First-principles data

RPBE predicts that a boron-on-nitrogen antisite adjacent to hydrogen at an interstitial site in h-boron nitride (at the measured lattice, charge 0, Cs symmetry) has a bond length H-B (the shortest at the defect) of 1.240 Å.

RPBE at r²SCAN's lattice gives hydrogen at an interstitial site in c-boron monoarsenide (charge +1, Cs symmetry) a bond length H-B (at the defect, 64-site cell, one k-point) of 1.248 Å.